formula, case, method, remark, result
interstitial H in non-crystalline In-Si oxide of metal ratio In:Si = 14:1, "152-atom sample no. 1, Fermi level at the conduction band minimum, against ½H2", DD-PBE0, "a learned potential made the glass; the activation energy is too high, to judge by measurements on In-Ga-Zn oxides", "combined formation (lowest) and long-range migration energy, E_f + E_b, in the +1 charge state 0.15 eV"
"amorphous mixed oxide of indium, gallium and zinc in the atomic proportions 5:1:3", "O atom (bonded to 3 In and 1 Zn; 3.00 Å from the defect) at two interstitial H from a split H2 (charge 0; as one H on metal and a hydroxyl; the metals nearest to either H are Zn at 1.7 Å, Zn at 2.0 Å, In at 2.5 Å, In at 2.6 Å and In at 2.6 Å)", DFT-r2SCAN, not checked against measurements; a learned potential made the glass; with the core hole its sign may differ, O 1s BE shift (initial state only) vs. mean O BE of the defect-free film -0.04 eV; defect-induced initial-state shift in the O 1s binding energy of the same atom -0.08 eV
the reaction Ni(tmeda)Cl2(g) + 2/7 O2(g) → Ni(s) + 6/7 tmeda(g) + 2/7 HCN(g) + 4/7 CO(g) + 2 HCl(g), tmeda: tetramethylethylenediamine, r2SCAN+rVV10//rev-vdW-DF2, "this method missed its lab check, putting depositions too far uphill", "electronic energy change of the reaction, ΔE 1.85 eV; reaction free energy at 200 °C with each gas at 1 bar -0.36 eV; reaction free energy at 300 °C with each gas at 1 bar -0.75 eV; reaction free energy at 400 °C with each gas at 1 bar -1.14 eV"
amorphous Ga-Zn mixed oxide with a molar Ga-to-Zn ratio of 5:1, "O atom (bonded to 2 Ga and 1 Zn; 2.85 Å from the defect) at an O vacancy holding two H (charge 0; as two H on metals; the missing O was bonded to 3 Ga; nearest metals Ga at 1.7 Å, Ga at 1.9 Å, Ga at 2.0 Å, Ga at 3.2 Å and Zn at 3.2 Å)", HSE06 on r2SCAN geometries, "such values missed their lab check; a learned potential made the glass; includes a lasting rearrangement of the glass; the sign means little, as η is near 1", ¹⁷O quadrupole coupling C_Q (eQV_zz/h) 4.47 MHz
the aqueous cleavage of the Al-N bond of AlF2(H2O)-NHAl(OH)2(H2O) (a cluster model of AlN) by F⁻, "3 further explicit waters, etchant at 1 mol/L, a path on which the metal first binds the new group", ωB97M-V/SMD//B3LYP-D4, "this method missed its lab check; includes the metal's uptake of water; the metal may hold too few waters; forms with a further bridge, which can be much lower, were left out", "relative Gibbs energy of the pre-reactive complex (25 °C, separated reactants as zero) -15.9 kJ mol⁻¹; free energy of activation from the separated reactants to the first transition state at 25 °C (Al–F bond formation with 2 hydrogen transfers) 16.0 kJ mol⁻¹; relative Gibbs energy ΔG of the intermediate (bond uncleaved, incoming non-water group bound to the metal, 25 °C, separated reactants as zero) -40.3 kJ mol⁻¹; G_rel(TS2) at 25 °C (Al–N bond rupture, isolated reactants = 0) 9.3 kJ mol⁻¹; free energy of the product complex with respect to the isolated reactants at 25 °C -73.3 kJ mol⁻¹"
gas-phase protolysis Ru(Me-amd)2(CO)2 + (CH3)2NNH2 → Ru(CH3N(CH3)NH)(Me-amd)(CO)2 + HMe-amd, "HMe-amd: N,N'-dimethylacetamidine, Me-amd: N,N'-dimethylacetamidinate", ωB97X-D3(BJ), -, length of the reacting Ru–N bond in the first reactant 2.09 Å; Mayer bond order (MBO) of the reactive Ru–N bond in the first reactant 1.02; Hirshfeld charge q_Ru in reactant 1 0.42 e; H–N interatomic distance for the bond undergoing reaction in the second reactant 1.01 Å; Mayer bond order in reactant 2 of the H–N bond involved in the reaction 0.99
reaction Cu(acac)2(g) + SiH4(g) → Cu(s) + SiH3OC(CH3)(CHC(CH3)(O))(g) + CH3CHCH2(g) + 1/2 C2H4(g) + CO2(g), acac: acetylacetonate, RPBE//rev-vdW-DF2, "this method missed its lab check, putting depositions too far uphill", "electronic energy change of the reaction, ΔE -0.94 eV; reaction free energy at 200 °C with each gas at 1 bar -2.13 eV; reaction free energy at 300 °C with each gas at 1 bar -2.38 eV; reaction free energy at 400 °C with each gas at 1 bar -2.62 eV"
reaction HCl* → Cl* + H* on Al/Cu-terminated θ-CuAl2(101), -, rev-vdW-DF2, not checked against measurements, reaction energy with each species adsorbed separately -1.54 eV
amorphous In-Ga mixed oxide with a molar In-to-Ga ratio of 1:5, "Ga atom (neighbours O at 1.82, 1.86, 1.87 and 1.93 Å; nearest metal Ga at 2.88 Å; 2.46 Å from the defect) at interstitial H (charge +1; as a hydroxyl; nearest metals Ga at 2.5 Å, In at 2.6 Å, Ga at 2.6 Å, Ga at 2.7 Å and In at 2.8 Å)", LAK on r2SCAN geometries, such values missed their lab check; a learned potential made the glass, ⁷¹Ga C_Q 22.5 MHz; η (EFG) 0.11
amorphous In-Ga mixed oxide with a molar In-to-Ga ratio of 3:1, "In atom (bonded to 5 O; 3.38 Å from the defect) at an O vacancy holding two H (charge 0; as two H on metals; the missing O was bonded to 4 In; nearest metals In at 2.2 Å, In at 2.2 Å, In at 2.2 Å, In at 2.4 Å and In at 3.7 Å)", HSE06 on r2SCAN geometries, "such values missed their lab check, which had only other elements; a learned potential made the glass", C_Q(¹¹⁵In) 220 MHz
GaF₃(01-12) at its fivefold site, "ligand transfer F* + BCl3 → Cl* + BFCl2, which hands Cl to a top Ga atom (originally bonded to 5 F; already with 2 Cl in place of as many F), 2.01 nm² cell", rev-vdW-DF2//r2SCAN+rVV10, r2SCAN+rVV10 missed its lab check on barriers; a higher saddle may lie on the way; other bonds change too; the saddle covers only a later part of the step, apparent activation barrier relative to the separated reactants 0.74 eV
reaction Si2H6* → 2 SiH3* on Si-terminated tetragonal WSi2(112) precovered with 4.8 CH3 per nm², 1.24 nm² cell, r2SCAN+rVV10//rev-vdW-DF2, not checked against measurements, reaction energy with each species adsorbed separately -0.21 eV